Relaxed structures from a DFT study of these cases:
- an O dangling bond (backed by one Si) with added H near the interface of amorphous SiO2 on monolayer MoS2
- an O dangling bond (backed by one Si) near the interface of amorphous SiO2 on monolayer MoS2

They can include metastable forms and reference structures, such as a clean host or a free molecule. Learned potentials proposed many of the starting structures, and made any amorphous part.

A periodic cell (H7Mo16O86S32Si41, charge +1), relaxed in HSE06+D3(BJ):
182
Lattice="12.6898 0 0 0 10.9897 0 0 0 22.2049" pbc="T T T"
S 1.991 2.424 1.848
S 5.168 2.421 1.84
S 5.159 7.905 1.844
S 3.57 10.656 1.836
S 6.749 10.66 1.849
S 8.332 2.42 1.86
S 11.505 2.43 1.937
S 0.388 5.167 1.883
S 3.567 5.156 1.856
S 6.756 5.157 1.854
S 9.929 5.17 1.883
S 1.989 7.902 1.869
S 8.334 7.919 1.86
S 11.501 7.913 1.868
S 0.399 10.65 1.853
S 9.912 10.652 1.86
Mo 0.451 1.469 3.407
Mo 3.583 1.505 3.371
Mo 6.741 1.507 3.387
Mo 9.877 1.472 3.415
Mo 1.988 4.246 3.404
Mo 5.16 4.244 3.388
Mo 8.334 4.248 3.406
Mo 0.404 7 3.408
Mo 3.579 6.987 3.39
Mo 6.748 6.993 3.382
Mo 9.907 7.007 3.407
Mo 1.99 9.742 3.388
Mo 5.155 9.744 3.377
Mo 8.327 9.739 3.401
Mo 11.503 9.749 3.403
Mo 11.504 4.296 3.459
S 11.516 2.367 4.842
S 2.031 2.407 4.928
S 5.157 2.414 4.924
S 8.304 2.415 4.947
S 3.583 5.16 4.934
S 6.738 5.166 4.93
S 2.003 7.916 4.932
S 5.165 7.907 4.909
S 8.307 7.911 4.934
S 11.503 7.923 4.938
S 0.419 10.635 4.944
S 9.901 10.641 4.945
S 3.576 10.672 4.907
S 6.725 10.665 4.914
S 0.433 5.192 4.962
S 9.88 5.2 4.955
O 11.512 2.115 6.401
H 4.623 8.598 7.301
O 4.563 9.532 7.506
O 11.238 4.391 7.581
O 9.681 9.044 7.567
H 10.35 8.365 7.744
Si 11.978 2.983 7.757
O 0.903 3.087 7.798
O 7.211 9.81 7.856
O 11.425 7.005 8.204
H 12.335 7.291 8.306
Si 5.736 10.154 8.429
O 5.432 0.746 8.523
Si 8.472 9.135 8.625
O 3.289 2.276 8.695
Si 11.069 5.511 8.754
O 11.49 2.196 9.078
Si 1.752 2.483 9.069
O 9.532 5.487 9.195
O 8.103 7.679 9.209
O 5.687 3.208 9.333
O 1.054 1.036 9.407
Si 4.731 1.921 9.368
O 6.839 5.456 9.424
O 12.166 5.073 9.838
Si 8.207 6.209 9.812
O 5.723 9.499 9.898
O 8.812 10.056 9.894
Si 12.251 1.125 10.07
O 4.245 5.237 10.106
O 11.298 10.82 10.148
Si 5.714 4.581 10.176
O 1.518 3.497 10.322
O 1.828 6.1 10.343
O 3.869 7.746 10.504
Si 0.809 4.901 10.724
Si 9.819 10.831 10.845
O 4.522 1.599 10.932
Si 3.334 6.295 10.903
O 9.324 1.386 10.986
Si 4.651 9.044 11
O 3.548 10.206 11.194
O 8.312 6.113 11.42
O 12.555 1.558 11.609
O 6.004 4.454 11.76
Si 3.838 0.595 11.993
O 10.778 6.026 11.966
O 9.379 3.734 12.139
Si 8.796 2.233 12.264
O 7.175 2.268 12.287
O 0.425 5.067 12.295
O 0.837 10.168 12.277
O 9.816 10.169 12.329
Si 9.37 5.342 12.36
O 5.499 8.814 12.359
O 2.438 1.24 12.466
O 3.335 6.108 12.513
Si 0.892 0.774 12.598
O 0.012 7.693 12.616
Si 12.101 6.219 12.87
Si 6.254 3.414 12.959
O 4.876 0.213 13.177
Si 0.845 8.898 13.279
O 7.41 10.407 13.385
O 2.365 8.361 13.512
Si 5.872 9.951 13.464
O 9.22 1.373 13.582
O 4.867 2.902 13.611
Si 8.976 10.749 13.609
O 9.133 5.632 13.914
Si 2.956 6.894 13.879
O 0.404 1.017 14.109
O 7.078 4.058 14.2
O 11.641 6.133 14.419
O 1.791 6.145 14.739
O 0.211 9.434 14.679
O 4.306 7.005 14.769
O 5.609 9.32 14.914
O 9.512 10.123 14.976
Si 4.282 3.031 15.12
O 2.992 3.963 15.077
Si 10.145 6.144 15.057
Si 0.421 10.916 15.311
O 9.514 7.56 15.485
O 3.879 1.586 15.688
Si 6.968 3.872 15.808
Si 1.981 4.956 15.829
Si 4.94 8.113 15.752
O 1.862 10.931 16.026
O 5.386 3.705 16.104
Si 9.412 9.022 16.147
O 11.991 0.368 16.343
O 7.739 2.517 16.271
O 0.682 4.088 16.297
O 10.191 5.148 16.324
O 7.616 5.085 16.668
O 3.761 8.741 16.662
Si 2.848 0.976 16.763
O 6.082 7.543 16.766
O 8.02 9.276 16.962
O 10.692 9.098 17.115
O 2.615 5.579 17.187
O 9.785 1.272 17.339
O 2.006 2.142 17.485
Si 9.048 5.034 17.466
Si 11.33 0.996 17.665
Si 8.526 2.211 17.662
Si 0.772 3.181 17.664
Si 6.822 8.558 17.814
O 3.692 0.159 17.863
O 12.116 2.371 18.016
Si 3.97 9.569 18.038
O 9.091 3.622 18.245
O 5.58 9.471 18.392
O 9.309 6.225 18.499
H 6.95 0.869 18.55
Si 11.299 9.277 18.601
O 0.129 8.719 18.678
O 7.546 1.582 18.779
Si 2.267 5.389 18.771
O 1.166 4.188 18.868
O 11.392 10.885 18.864
O 7.561 7.968 19.122
O 2.87 9 19.077
H 4.213 4.411 19.246
O 1.638 6.716 19.406
Si 1.457 8.311 19.526
O 3.616 5.067 19.604
Si 9.03 7.409 19.562
O 10.239 8.496 19.563
O 1.121 8.753 21.045
O 8.964 6.862 21.081
H 8.264 6.241 21.283
H 1.729 8.489 21.737

A periodic cell (H7Mo16O86S32Si41, charge -1), relaxed in HSE06+D3(BJ):
182
Lattice="12.6898 0 0 0 10.9897 0 0 0 22.2049" pbc="T T T"
S 0.641 0.247 1.648
S 10.176 0.243 1.632
S 3.812 0.252 1.637
S 6.992 0.251 1.627
S 2.231 2.995 1.64
S 5.407 2.99 1.634
S 8.587 2.984 1.632
S 11.756 2.986 1.629
S 0.654 5.745 1.636
S 3.816 5.734 1.633
S 6.999 5.725 1.621
S 10.176 5.735 1.632
S 5.404 8.49 1.622
S 8.594 8.494 1.617
S 11.751 8.494 1.645
S 2.235 8.493 1.666
Mo 7.007 7.568 3.14
Mo 0.646 2.078 3.18
Mo 3.821 2.08 3.173
Mo 6.998 2.077 3.17
Mo 10.171 2.07 3.174
Mo 2.236 4.824 3.178
Mo 5.408 4.822 3.165
Mo 8.589 4.817 3.163
Mo 11.755 4.822 3.159
Mo 0.642 7.571 3.18
Mo 3.825 7.563 3.167
Mo 10.165 7.57 3.166
Mo 2.231 10.332 3.183
Mo 5.406 10.326 3.163
Mo 8.582 10.319 3.157
Mo 11.747 10.324 3.189
S 6.997 0.244 4.702
S 10.15 0.244 4.716
S 0.64 0.255 4.731
S 3.824 0.255 4.711
S 2.235 2.992 4.715
S 5.412 2.995 4.708
S 8.588 2.989 4.71
S 11.75 3 4.693
S 0.64 5.735 4.714
S 3.827 5.737 4.709
S 7.003 5.743 4.691
S 10.166 5.733 4.7
S 2.236 8.489 4.712
S 5.428 8.475 4.667
S 8.572 8.484 4.686
S 11.742 8.484 4.718
H 4.776 8.804 6.786
O 11.397 1.354 6.858
H 12.001 6.676 7.366
O 4.52 9.453 7.447
O 11.084 3.948 7.641
O 9.614 8.854 7.6
H 10.221 8.101 7.683
Si 11.797 2.469 7.839
O 0.761 2.795 7.894
O 11.19 6.604 7.872
O 7.154 9.679 7.917
Si 5.659 10.002 8.443
Si 10.942 5.18 8.647
O 5.359 0.583 8.669
Si 8.414 8.955 8.651
O 3.18 2.091 8.841
Si 1.612 2.291 9.157
O 9.434 5.279 9.231
O 8.004 7.493 9.214
Si 4.621 1.75 9.484
O 11.472 2.154 9.462
O 5.587 3.032 9.451
O 6.727 5.281 9.492
O 1.003 0.848 9.667
O 12.057 5.036 9.811
Si 8.123 6.022 9.815
O 5.578 9.27 9.879
O 8.777 9.822 9.96
O 4.149 5.057 10.23
Si 12.19 0.99 10.295
Si 5.62 4.412 10.27
O 11.249 10.662 10.344
O 1.405 3.365 10.386
O 1.725 5.955 10.428
Si 0.662 4.761 10.708
O 3.761 7.558 10.667
Si 9.74 10.635 10.924
Si 3.214 6.101 11.009
Si 4.574 8.865 11.048
O 9.165 1.165 11.073
O 4.456 1.433 11.065
O 3.487 10.032 11.298
O 8.2 5.944 11.437
O 12.481 1.372 11.864
O 5.923 4.277 11.864
O 10.645 5.878 12.018
Si 3.775 0.414 12.101
O 9.253 3.555 12.199
Si 8.691 2.046 12.337
O 0.281 4.903 12.302
O 7.07 2.073 12.414
Si 9.243 5.172 12.38
O 5.483 8.661 12.38
O 9.711 9.974 12.42
O 0.794 9.98 12.453
O 2.396 1.051 12.631
O 3.206 5.88 12.626
O 12.589 7.519 12.736
Si 0.854 0.586 12.777
Si 11.976 6.036 12.905
Si 6.147 3.227 13.055
O 4.805 0.017 13.294
Si 0.755 8.693 13.415
Si 5.809 9.757 13.529
O 7.335 10.246 13.513
O 9.149 1.206 13.664
O 4.757 2.71 13.714
O 2.266 8.135 13.659
Si 8.905 10.581 13.693
O 8.985 5.465 13.94
Si 2.844 6.657 13.991
O 0.422 0.808 14.315
O 6.953 3.86 14.32
O 11.511 5.91 14.46
O 0.126 9.212 14.829
O 1.685 5.919 14.875
O 4.202 6.765 14.877
O 5.542 9.068 14.955
Si 10.012 5.945 15.08
O 9.44 9.953 15.068
Si 4.17 2.794 15.22
O 2.901 3.752 15.219
O 9.41 7.371 15.532
Si 0.341 10.683 15.477
O 3.719 1.347 15.758
Si 4.858 7.896 15.817
Si 6.858 3.632 15.917
Si 1.882 4.739 15.965
O 5.286 3.408 16.23
Si 9.317 8.826 16.207
O 10.039 4.94 16.344
O 1.735 10.673 16.285
O 7.673 2.297 16.369
O 0.587 3.862 16.437
O 11.867 0.153 16.454
O 3.698 8.57 16.721
O 7.478 4.854 16.788
O 5.991 7.33 16.846
Si 2.752 0.761 16.905
O 7.919 9.075 17.02
O 10.579 8.882 17.195
O 2.508 5.361 17.328
O 9.689 1.044 17.503
Si 8.941 4.83 17.527
O 1.941 1.945 17.638
Si 11.24 0.763 17.797
Si 8.443 2.013 17.775
Si 0.684 2.961 17.805
Si 6.738 8.348 17.883
O 3.656 10.962 17.979
Si 3.9 9.369 18.114
O 12.038 2.13 18.151
O 9.03 3.428 18.32
O 9.229 6.031 18.538
O 5.504 9.257 18.476
H 6.865 0.692 18.698
O 0.045 8.456 18.669
Si 11.218 9.029 18.669
O 7.438 1.432 18.896
Si 2.163 5.176 18.915
O 1.056 3.977 19.008
O 11.322 10.631 18.972
O 2.784 8.785 19.122
O 7.482 7.764 19.187
H 3.995 4.053 19.543
O 1.557 6.519 19.532
Si 8.939 7.183 19.635
Si 1.359 8.118 19.576
O 10.173 8.245 19.639
O 3.501 4.843 19.756
O 0.96 8.66 21.032
O 8.85 6.617 21.131
H 8.033 6.252 21.473
H 1.571 8.593 21.774

A periodic cell (H7Mo16O86S32Si41, net moment 1 μB), relaxed in HSE06+D3(BJ):
182
Lattice="12.6898 0 0 0 10.9897 0 0 0 22.2049" pbc="T T T"
S 5.184 2.589 1.75
S 6.775 5.327 1.75
S 5.179 8.081 1.747
S 3.589 10.833 1.743
S 1.998 2.59 1.756
S 8.358 2.586 1.764
S 11.522 2.586 1.776
S 0.414 5.334 1.76
S 3.589 5.327 1.752
S 9.943 5.334 1.763
S 2.01 8.077 1.772
S 8.355 8.092 1.754
S 11.52 8.086 1.756
S 0.414 10.834 1.757
S 6.767 10.834 1.753
S 9.936 10.83 1.76
Mo 0.427 1.662 3.307
Mo 3.595 1.675 3.28
Mo 6.765 1.675 3.292
Mo 9.932 1.661 3.31
Mo 2.006 4.419 3.297
Mo 5.18 4.418 3.287
Mo 8.356 4.417 3.299
Mo 11.523 4.43 3.303
Mo 0.417 7.168 3.293
Mo 3.596 7.157 3.288
Mo 6.772 7.163 3.277
Mo 9.933 7.172 3.293
Mo 2.008 9.919 3.288
Mo 5.175 9.92 3.283
Mo 8.348 9.912 3.296
Mo 11.522 9.916 3.297
S 2.024 2.586 4.828
S 5.176 2.588 4.827
S 8.343 2.588 4.841
S 11.523 2.557 4.816
S 0.427 5.344 4.838
S 3.597 5.331 4.83
S 6.765 5.337 4.825
S 9.927 5.349 4.834
S 2.011 8.084 4.825
S 5.187 8.073 4.801
S 8.339 8.077 4.824
S 11.522 8.086 4.827
S 0.43 10.817 4.836
S 3.59 10.842 4.816
S 6.755 10.834 4.823
S 9.925 10.817 4.836
O 11.458 1.748 6.641
H 4.751 8.729 6.99
O 4.571 9.539 7.473
O 11.198 4.203 7.599
O 9.677 9.02 7.565
H 12.23 7.043 7.743
H 10.303 8.286 7.673
Si 11.914 2.765 7.803
O 0.856 2.968 7.85
O 7.212 9.795 7.88
O 11.323 6.851 7.986
Si 5.726 10.126 8.43
O 5.42 0.712 8.59
Si 8.475 9.098 8.624
Si 11.038 5.397 8.675
O 3.263 2.232 8.776
Si 1.712 2.428 9.119
O 9.517 5.428 9.195
O 8.095 7.632 9.191
O 11.502 2.199 9.284
Si 4.709 1.882 9.427
O 5.672 3.165 9.392
O 6.816 5.415 9.449
O 1.059 0.981 9.547
O 12.149 5.124 9.806
Si 8.2 6.163 9.797
O 5.688 9.44 9.889
O 8.829 9.985 9.919
Si 12.255 1.091 10.2
Si 5.706 4.542 10.221
O 4.234 5.188 10.173
O 11.31 10.773 10.26
O 1.477 3.478 10.352
O 1.819 6.075 10.38
O 3.858 7.696 10.584
Si 0.766 4.888 10.707
Si 9.809 10.771 10.888
O 9.282 1.317 11.031
O 4.526 1.559 10.999
Si 3.314 6.244 10.957
Si 4.651 9.002 11.023
O 3.551 10.163 11.248
O 8.292 6.077 11.412
O 12.551 1.511 11.748
O 6.009 4.41 11.81
Si 3.841 0.55 12.047
O 10.743 5.998 11.983
O 9.346 3.691 12.165
O 7.156 2.21 12.349
Si 8.778 2.184 12.3
O 0.383 5.039 12.289
Si 9.337 5.305 12.36
O 5.527 8.785 12.371
O 0.851 10.123 12.371
O 9.786 10.11 12.377
O 2.452 1.196 12.546
O 3.306 6.042 12.57
Si 0.911 0.728 12.697
O 12.674 7.657 12.675
Si 12.068 6.178 12.881
Si 6.237 3.363 13.005
O 4.871 0.161 13.239
Si 0.832 8.842 13.35
Si 5.871 9.9 13.501
O 7.402 10.377 13.456
O 9.22 1.335 13.623
O 2.347 8.293 13.588
O 4.845 2.853 13.658
Si 8.97 10.71 13.655
O 9.084 5.604 13.914
Si 2.933 6.821 13.937
O 0.457 0.96 14.222
O 7.053 3.995 14.26
O 11.603 6.067 14.432
O 1.769 6.076 14.806
O 4.286 6.931 14.826
O 0.202 9.369 14.757
O 5.607 9.239 14.938
O 9.507 10.082 15.025
O 2.981 3.904 15.146
Si 10.105 6.09 15.059
Si 4.258 2.955 15.166
Si 0.416 10.843 15.402
O 9.493 7.509 15.511
O 3.826 1.509 15.716
Si 4.932 8.048 15.789
Si 6.946 3.791 15.863
Si 1.965 4.893 15.897
O 5.368 3.595 16.165
Si 9.397 8.968 16.18
O 1.831 10.841 16.169
O 7.74 2.448 16.324
O 10.141 5.08 16.318
O 11.96 0.307 16.401
O 0.67 4.018 16.368
O 7.577 5.011 16.726
O 3.765 8.698 16.699
Si 2.837 0.912 16.837
O 6.072 7.48 16.809
O 8.004 9.219 16.997
O 10.67 9.036 17.155
O 2.594 5.518 17.257
O 9.772 1.203 17.428
Si 9.028 4.976 17.488
O 2.013 2.089 17.565
Si 11.321 0.924 17.735
Si 8.519 2.158 17.724
Si 0.765 3.116 17.737
O 3.719 0.113 17.921
Si 6.816 8.493 17.854
O 12.115 2.294 18.087
Si 3.972 9.514 18.082
O 9.095 3.573 18.282
O 5.578 9.403 18.443
O 9.31 6.177 18.501
H 6.947 0.824 18.636
Si 11.297 9.196 18.633
O 0.126 8.633 18.663
O 7.527 1.556 18.845
Si 2.252 5.329 18.843
O 1.147 4.13 18.939
O 11.394 10.801 18.921
O 2.859 8.945 19.105
O 7.56 7.903 19.158
H 4.14 4.267 19.389
O 1.639 6.665 19.474
Si 9.028 7.334 19.593
Si 1.442 8.262 19.552
O 10.246 8.413 19.6
O 3.596 4.999 19.677
O 1.059 8.756 21.035
O 8.964 6.768 21.098
H 8.213 6.232 21.353
H 1.616 8.52 21.781
